First-principles data

Within PBE+U, HgInNiO4 [Imma] is found to have a ΔHf of -1.19 eV atom⁻¹. FeCo2CSn [P4/mmm] (-0.75% biaxial strain in the (001) plane) was studied in PET-OMat-S (machine-learned potential), where its E_strain equals 1.598 meV per atom and its half-trace of the in-plane stress tensor (compression negative) equals -3.063 GPa. CdZnIn4O8 [F-43m] was studied in MACE-MPA-0 (machine-learned potential), where its GH equals 49.41 GPa, its aggregate Young's modulus Y (VRH) equals 131.6 GPa, its single-crystal elastic constant C11 equals 178.0 GPa, its single-crystal elastic constant C12 equals 106.7 GPa, its single-crystal elastic constant C44 equals 61.45 GPa and its ν_VRH equals 0.332. W3MoS8 [P-6m2] was studied in PBEsol, where its mh* (harmonic average over directions) equals 0.639 mₑ.